- GeSrTe<sub>2</sub> (P4/mmm): r2SCAN+rVV10 volume 32 Å³/atom